Relaxed structures from a DFT study of the etch step *TiF3 + *F → TiF4(g) (the Ti is an adatom, and takes F from the terrace) on Ti(0001) with 7.6 F per nm² on its terrace

They can include metastable forms and reference structures, such as a clean host or a free molecule. Learned potentials proposed many of the starting structures, and made any amorphous part.

A slab (F12Ti65, net moment 19.3 μB), relaxed in r2SCAN+rVV10 with the first 32 atoms held:
77
Lattice="11.7103 0 0 -5.8552 10.1414 0 0 0 22.5" pbc="T T F"
Ti 0 1.69 6
Ti 2.928 1.69 6
Ti 5.855 1.69 6
Ti 8.783 1.69 6
Ti -1.464 4.226 6
Ti 1.464 4.226 6
Ti 4.391 4.226 6
Ti 7.319 4.226 6
Ti -2.928 6.761 6
Ti 0 6.761 6
Ti 2.928 6.761 6
Ti 5.855 6.761 6
Ti -4.391 9.296 6
Ti -1.464 9.296 6
Ti 1.464 9.296 6
Ti 4.391 9.296 6
Ti 1.464 0.845 8.313
Ti 4.391 0.845 8.313
Ti 7.319 0.845 8.313
Ti 10.246 0.845 8.313
Ti 0 3.381 8.313
Ti 2.928 3.381 8.313
Ti 5.855 3.381 8.313
Ti 8.783 3.381 8.313
Ti -1.464 5.916 8.313
Ti 1.464 5.916 8.313
Ti 4.391 5.916 8.313
Ti 7.319 5.916 8.313
Ti -2.928 8.451 8.313
Ti 0 8.451 8.313
Ti 2.928 8.451 8.313
Ti 5.855 8.451 8.313
Ti 1.264 4.314 10.549
Ti 2.921 1.493 10.606
Ti 4.594 4.298 10.595
Ti 8.795 1.703 10.742
Ti 0.005 6.851 10.721
Ti 4.391 9.284 10.728
Ti 0.114 1.741 10.825
Ti 5.749 1.729 10.786
Ti -1.467 4.139 10.765
Ti 7.37 4.144 10.758
Ti 2.959 6.606 10.775
Ti -2.959 6.759 10.794
Ti 5.795 6.789 10.775
Ti 1.461 9.239 10.756
Ti -4.485 9.331 10.779
Ti -1.39 9.339 10.756
Ti 2.867 3.503 12.263
Ti 7.334 0.83 12.91
Ti 10.264 0.812 12.937
Ti -1.429 5.883 12.898
Ti 1.428 5.864 12.905
Ti 7.247 5.875 12.937
Ti 2.958 8.379 12.913
Ti -2.922 8.512 12.91
Ti 5.85 3.356 13.035
Ti 8.812 3.375 12.994
Ti 5.843 8.419 12.973
Ti -0.026 8.459 12.985
Ti 1.531 0.906 13.112
Ti 4.351 0.916 13.095
Ti 0.09 3.372 13.107
Ti 4.346 5.698 13.237
F -4.311 7.59 14.134
F -1.538 7.55 14.136
F 2.915 10.078 14.137
F 7.366 2.493 14.195
F 10.238 2.492 14.213
F -2.931 5.153 14.151
F 1.472 7.551 14.153
F 0.031 10.139 14.197
F 5.882 10.086 14.198
Ti 2.92 3.268 14.526
F 4.794 2.395 14.585
F 1.135 2.363 14.702
F 4.027 4.928 15.028

A slab (F12Ti65, net moment 17.9 μB), relaxed in r2SCAN+rVV10 with the first 32 atoms held:
77
Lattice="11.7103 0 0 -5.8552 10.1414 0 0 0 22.5" pbc="T T F"
Ti 0 1.69 6
Ti 2.928 1.69 6
Ti 5.855 1.69 6
Ti 8.783 1.69 6
Ti -1.464 4.226 6
Ti 1.464 4.226 6
Ti 4.391 4.226 6
Ti 7.319 4.226 6
Ti -2.928 6.761 6
Ti 0 6.761 6
Ti 2.928 6.761 6
Ti 5.855 6.761 6
Ti -4.391 9.296 6
Ti -1.464 9.296 6
Ti 1.464 9.296 6
Ti 4.391 9.296 6
Ti 1.464 0.845 8.313
Ti 4.391 0.845 8.313
Ti 7.319 0.845 8.313
Ti 10.246 0.845 8.313
Ti 0 3.381 8.313
Ti 2.928 3.381 8.313
Ti 5.855 3.381 8.313
Ti 8.783 3.381 8.313
Ti -1.464 5.916 8.313
Ti 1.464 5.916 8.313
Ti 4.391 5.916 8.313
Ti 7.319 5.916 8.313
Ti -2.928 8.451 8.313
Ti 0 8.451 8.313
Ti 2.928 8.451 8.313
Ti 5.855 8.451 8.313
Ti 2.934 1.481 10.587
Ti 1.261 4.321 10.562
Ti 4.604 4.31 10.571
Ti -4.439 9.31 10.74
Ti 1.463 9.29 10.722
Ti 4.385 9.285 10.706
Ti 5.754 1.747 10.77
Ti 8.779 1.705 10.784
Ti 0.109 1.754 10.767
Ti -1.469 4.131 10.753
Ti 7.345 4.144 10.771
Ti 2.925 6.603 10.802
Ti -2.939 6.791 10.756
Ti 0.083 6.816 10.782
Ti 5.781 6.801 10.788
Ti -1.414 9.306 10.763
Ti 2.916 3.456 12.224
Ti 7.274 0.835 12.911
Ti 10.283 0.82 12.887
Ti -1.453 5.904 12.864
Ti 7.295 5.896 12.922
Ti 2.929 8.44 12.922
Ti 5.846 8.485 12.94
Ti 1.474 0.886 13.027
Ti 8.806 3.405 13.003
Ti -2.934 8.495 12.962
Ti 0.009 8.476 12.961
Ti 4.384 0.905 13.054
Ti 0.058 3.345 13.109
Ti 5.816 3.352 13.077
Ti 1.531 5.823 13.121
Ti 4.316 5.834 13.087
F 8.788 0.051 14.111
F -1.449 7.529 14.142
F 10.209 2.448 14.178
F 7.39 2.491 14.192
F 1.424 7.605 14.19
F 4.443 7.64 14.18
F 7.286 7.561 14.155
F 2.923 0.038 14.257
F 5.888 5.105 14.266
Ti 2.837 3.457 14.479
F 1.241 2.224 14.668
F 4.552 2.32 14.689
F 2.998 5.421 14.765

A slab (F12Ti65, net moment 20.2 μB), relaxed in r2SCAN+rVV10 with the first 32 atoms held:
77
Lattice="11.7103 0 0 -5.8552 10.1414 0 0 0 22.5" pbc="T T F"
Ti 0 1.69 6
Ti 2.928 1.69 6
Ti 5.855 1.69 6
Ti 8.783 1.69 6
Ti -1.464 4.226 6
Ti 1.464 4.226 6
Ti 4.391 4.226 6
Ti 7.319 4.226 6
Ti -2.928 6.761 6
Ti 0 6.761 6
Ti 2.928 6.761 6
Ti 5.855 6.761 6
Ti -4.391 9.296 6
Ti -1.464 9.296 6
Ti 1.464 9.296 6
Ti 4.391 9.296 6
Ti 1.464 0.845 8.313
Ti 4.391 0.845 8.313
Ti 7.319 0.845 8.313
Ti 10.246 0.845 8.313
Ti 0 3.381 8.313
Ti 2.928 3.381 8.313
Ti 5.855 3.381 8.313
Ti 8.783 3.381 8.313
Ti -1.464 5.916 8.313
Ti 1.464 5.916 8.313
Ti 4.391 5.916 8.313
Ti 7.319 5.916 8.313
Ti -2.928 8.451 8.313
Ti 0 8.451 8.313
Ti 2.928 8.451 8.313
Ti 5.855 8.451 8.313
Ti 2.965 1.474 10.539
Ti 4.57 4.313 10.615
Ti 1.288 4.37 10.596
Ti 8.802 1.707 10.733
Ti 0.056 6.857 10.738
Ti -4.478 9.242 10.713
Ti 1.448 9.298 10.726
Ti 4.45 9.305 10.733
Ti 0.116 1.793 10.799
Ti 5.773 1.757 10.842
Ti 7.358 4.14 10.772
Ti -1.461 4.152 10.779
Ti -2.919 6.747 10.782
Ti 2.947 6.653 10.816
Ti 5.785 6.802 10.771
Ti -1.388 9.326 10.758
Ti 2.801 3.277 12.253
Ti 1.556 0.836 12.878
Ti 7.35 0.858 12.92
Ti 10.29 0.879 12.913
Ti -1.389 5.894 12.909
Ti 7.279 5.887 12.928
Ti -2.918 8.504 12.9
Ti 2.941 8.499 12.901
Ti 8.82 3.361 13.002
Ti 1.459 5.915 13.045
Ti 5.852 8.445 13
Ti 0.009 8.487 12.985
Ti 4.344 0.915 13.08
Ti 5.798 3.423 13.105
Ti 4.356 5.846 13.103
Ti 0.183 3.447 13.345
F 0.077 0.099 14.149
F -2.903 5.159 14.149
F -4.302 7.579 14.145
F -1.524 7.572 14.141
F 5.903 0.045 14.187
F 7.319 2.524 14.197
F 4.347 7.633 14.189
F 1.508 7.669 14.174
F -1.429 2.493 14.251
Ti 3.022 3.44 14.534
F 2.852 5.493 14.581
F 4.69 2.34 14.657
F 1.086 3.559 15.12

A slab (F8Ti64, net moment 19.1 μB), relaxed in r2SCAN+rVV10 with the first 32 atoms held:
72
Lattice="11.7103 0 0 -5.8552 10.1414 0 0 0 22.5" pbc="T T F"
Ti 0 1.69 6
Ti 2.928 1.69 6
Ti 5.855 1.69 6
Ti 8.783 1.69 6
Ti -1.464 4.226 6
Ti 1.464 4.226 6
Ti 4.391 4.226 6
Ti 7.319 4.226 6
Ti -2.928 6.761 6
Ti 0 6.761 6
Ti 2.928 6.761 6
Ti 5.855 6.761 6
Ti -4.391 9.296 6
Ti -1.464 9.296 6
Ti 1.464 9.296 6
Ti 4.391 9.296 6
Ti 1.464 0.845 8.313
Ti 4.391 0.845 8.313
Ti 7.319 0.845 8.313
Ti 10.246 0.845 8.313
Ti 0 3.381 8.313
Ti 2.928 3.381 8.313
Ti 5.855 3.381 8.313
Ti 8.783 3.381 8.313
Ti -1.464 5.916 8.313
Ti 1.464 5.916 8.313
Ti 4.391 5.916 8.313
Ti 7.319 5.916 8.313
Ti -2.928 8.451 8.313
Ti 0 8.451 8.313
Ti 2.928 8.451 8.313
Ti 5.855 8.451 8.313
Ti 2.963 1.676 10.733
Ti 5.836 1.657 10.746
Ti 8.784 1.716 10.749
Ti -1.473 4.168 10.744
Ti 1.45 4.215 10.696
Ti 7.386 4.218 10.73
Ti 4.366 4.257 10.696
Ti 0.02 6.789 10.716
Ti -4.414 9.288 10.733
Ti -1.428 9.298 10.738
Ti 1.463 9.27 10.735
Ti 0.028 1.691 10.796
Ti -2.934 6.762 10.788
Ti 2.956 6.754 10.785
Ti 5.862 6.755 10.755
Ti 4.415 9.293 10.752
Ti 5.84 3.414 12.813
Ti 1.525 0.82 12.931
Ti 7.32 0.832 12.912
Ti 0.034 3.423 12.927
Ti 2.919 3.383 12.869
Ti -1.419 5.9 12.892
Ti 1.448 5.881 12.896
Ti 4.437 5.89 12.941
Ti -2.918 8.484 12.921
Ti 2.939 8.463 12.944
Ti 4.38 0.832 12.964
Ti 10.231 0.849 12.961
Ti 8.787 3.372 12.997
Ti 7.307 5.879 12.961
Ti 0.011 8.433 12.953
Ti 5.866 8.45 12.971
F 1.512 7.527 14.15
F -1.503 7.559 14.143
F 5.863 0.011 14.16
F 0.052 0.07 14.166
F -1.355 2.577 14.168
F -2.86 5.127 14.157
F 4.362 7.537 14.175
F -4.318 7.573 14.168

A slab (F12Ti65, net moment 17.9 μB), relaxed in r2SCAN+rVV10 with the first 32 atoms held:
77
Lattice="11.7103 0 0 -5.8552 10.1414 0 0 0 22.5" pbc="T T F"
Ti 0 1.69 6
Ti 2.928 1.69 6
Ti 5.855 1.69 6
Ti 8.783 1.69 6
Ti -1.464 4.226 6
Ti 1.464 4.226 6
Ti 4.391 4.226 6
Ti 7.319 4.226 6
Ti -2.928 6.761 6
Ti 0 6.761 6
Ti 2.928 6.761 6
Ti 5.855 6.761 6
Ti -4.391 9.296 6
Ti -1.464 9.296 6
Ti 1.464 9.296 6
Ti 4.391 9.296 6
Ti 1.464 0.845 8.313
Ti 4.391 0.845 8.313
Ti 7.319 0.845 8.313
Ti 10.246 0.845 8.313
Ti 0 3.381 8.313
Ti 2.928 3.381 8.313
Ti 5.855 3.381 8.313
Ti 8.783 3.381 8.313
Ti -1.464 5.916 8.313
Ti 1.464 5.916 8.313
Ti 4.391 5.916 8.313
Ti 7.319 5.916 8.313
Ti -2.928 8.451 8.313
Ti 0 8.451 8.313
Ti 2.928 8.451 8.313
Ti 5.855 8.451 8.313
Ti 4.431 3.993 10.549
Ti 2.715 6.867 10.547
Ti 6.027 6.871 10.596
Ti 0.013 1.693 10.737
Ti 2.857 1.718 10.739
Ti 8.785 1.686 10.726
Ti 1.603 4.298 10.749
Ti -2.922 6.691 10.749
Ti -0.043 6.677 10.748
Ti 5.961 1.693 10.785
Ti -1.448 4.238 10.762
Ti 7.227 4.289 10.797
Ti 4.354 9.152 10.806
Ti -1.487 9.317 10.778
Ti 1.545 9.336 10.765
Ti -4.485 9.362 10.768
Ti 4.337 5.88 12.216
Ti 10.274 0.842 12.91
Ti 4.381 0.928 12.908
Ti 0.072 3.423 12.905
Ti 8.791 3.357 12.933
Ti -2.987 8.42 12.898
Ti 0.025 8.461 12.879
Ti 7.368 0.801 12.989
Ti 1.497 0.874 12.961
Ti 5.863 3.432 13.049
Ti -1.483 5.931 12.987
Ti 1.517 5.981 13.047
Ti 3.067 3.494 13.124
Ti 7.254 5.917 13.074
Ti 5.82 8.386 13.086
Ti 2.99 8.28 13.186
F 5.768 0 14.127
F -1.387 2.554 14.123
F -1.46 7.715 14.13
F -2.878 10.083 14.122
F 0.046 0.059 14.171
F 7.327 2.497 14.198
F 8.791 5.047 14.205
F 0.008 5.085 14.197
Ti 4.328 5.914 14.481
F 6.124 4.895 14.628
F 2.428 6.76 14.728
F 4.574 7.965 14.697
F 3.427 4.177 14.951

A slab (F12Ti65, net moment 19.3 μB), relaxed in r2SCAN+rVV10 with the first 32 atoms held:
77
Lattice="11.7103 0 0 -5.8552 10.1414 0 0 0 22.5" pbc="T T F"
Ti 0 1.69 6
Ti 2.928 1.69 6
Ti 5.855 1.69 6
Ti 8.783 1.69 6
Ti -1.464 4.226 6
Ti 1.464 4.226 6
Ti 4.391 4.226 6
Ti 7.319 4.226 6
Ti -2.928 6.761 6
Ti 0 6.761 6
Ti 2.928 6.761 6
Ti 5.855 6.761 6
Ti -4.391 9.296 6
Ti -1.464 9.296 6
Ti 1.464 9.296 6
Ti 4.391 9.296 6
Ti 1.464 0.845 8.313
Ti 4.391 0.845 8.313
Ti 7.319 0.845 8.313
Ti 10.246 0.845 8.313
Ti 0 3.381 8.313
Ti 2.928 3.381 8.313
Ti 5.855 3.381 8.313
Ti 8.783 3.381 8.313
Ti -1.464 5.916 8.313
Ti 1.464 5.916 8.313
Ti 4.391 5.916 8.313
Ti 7.319 5.916 8.313
Ti -2.928 8.451 8.313
Ti 0 8.451 8.313
Ti 2.928 8.451 8.313
Ti 5.855 8.451 8.313
Ti 2.714 6.871 10.533
Ti 4.43 3.983 10.558
Ti 6.027 6.868 10.595
Ti 0.027 1.696 10.728
Ti 2.853 1.725 10.744
Ti 8.77 1.698 10.71
Ti -1.466 4.246 10.742
Ti -0.057 6.677 10.737
Ti 5.974 1.68 10.767
Ti 1.594 4.295 10.779
Ti 7.233 4.286 10.822
Ti -2.921 6.696 10.762
Ti 4.358 9.152 10.809
Ti -1.49 9.311 10.769
Ti 1.552 9.341 10.774
Ti -4.469 9.371 10.753
Ti 4.316 5.85 12.206
Ti 10.266 0.842 12.855
Ti 4.396 0.924 12.887
Ti 8.817 3.343 12.939
Ti 0.039 3.423 12.905
Ti -2.99 8.431 12.915
Ti 0.019 8.462 12.872
Ti 7.394 0.815 13.005
Ti 1.475 0.882 12.981
Ti 5.835 3.403 13.043
Ti -1.476 5.908 13
Ti 1.517 6.028 13.027
Ti 7.256 5.922 13.074
Ti 5.847 8.397 13.068
Ti 3.039 3.473 13.214
Ti 2.98 8.272 13.202
F 5.774 0.003 14.119
F -1.454 7.715 14.133
F -2.848 10.118 14.135
F -0.033 0.055 14.153
F 7.314 2.541 14.184
F 1.427 2.578 14.207
F 8.767 5.021 14.197
F 0.074 5.085 14.194
Ti 4.32 5.906 14.491
F 6.125 4.921 14.615
F 2.438 6.776 14.736
F 4.593 7.951 14.67
F 3.446 4.213 15.029

A slab (F12Ti65, net moment 16.9 μB), relaxed in r2SCAN+rVV10 with the first 32 atoms held:
77
Lattice="11.7103 0 0 -5.8552 10.1414 0 0 0 22.5" pbc="T T F"
Ti 0 1.69 6
Ti 2.928 1.69 6
Ti 5.855 1.69 6
Ti 8.783 1.69 6
Ti -1.464 4.226 6
Ti 1.464 4.226 6
Ti 4.391 4.226 6
Ti 7.319 4.226 6
Ti -2.928 6.761 6
Ti 0 6.761 6
Ti 2.928 6.761 6
Ti 5.855 6.761 6
Ti -4.391 9.296 6
Ti -1.464 9.296 6
Ti 1.464 9.296 6
Ti 4.391 9.296 6
Ti 1.464 0.845 8.313
Ti 4.391 0.845 8.313
Ti 7.319 0.845 8.313
Ti 10.246 0.845 8.313
Ti 0 3.381 8.313
Ti 2.928 3.381 8.313
Ti 5.855 3.381 8.313
Ti 8.783 3.381 8.313
Ti -1.464 5.916 8.313
Ti 1.464 5.916 8.313
Ti 4.391 5.916 8.313
Ti 7.319 5.916 8.313
Ti -2.928 8.451 8.313
Ti 0 8.451 8.313
Ti 2.928 8.451 8.313
Ti 5.855 8.451 8.313
Ti 4.435 3.996 10.564
Ti 2.695 6.883 10.568
Ti 6.039 6.854 10.608
Ti 0.02 1.698 10.731
Ti 2.872 1.721 10.747
Ti 8.791 1.677 10.74
Ti -2.909 6.681 10.748
Ti -0.059 6.651 10.723
Ti -1.506 9.345 10.721
Ti 5.964 1.662 10.772
Ti -1.442 4.247 10.771
Ti 1.613 4.308 10.769
Ti 7.231 4.291 10.797
Ti 4.375 9.136 10.824
Ti -4.481 9.37 10.764
Ti 1.566 9.354 10.773
Ti 4.296 5.872 12.218
Ti -2.974 8.429 12.849
Ti -0.003 8.463 12.771
Ti 10.29 0.834 12.938
Ti 4.395 0.895 12.921
Ti 0.069 3.404 12.911
Ti 8.793 3.357 12.92
Ti 7.374 0.815 13.007
Ti 1.498 0.887 12.967
Ti 5.868 3.394 13.041
Ti -1.484 5.933 13.013
Ti 3.041 3.484 13.138
Ti 7.284 5.907 13.078
Ti 1.478 6.008 13.084
Ti 5.839 8.374 13.077
Ti 3.022 8.325 13.222
F -1.405 2.569 14.133
F -2.891 10.035 14.109
F -0.054 10.038 14.111
F 0.086 0.022 14.186
F 7.359 2.525 14.21
F -0.031 5.047 14.201
F 8.817 5.004 14.204
F 8.826 0.013 14.264
Ti 4.288 5.907 14.493
F 6.107 4.916 14.608
F 4.646 7.925 14.717
F 2.417 6.785 14.762
F 3.389 4.179 14.964
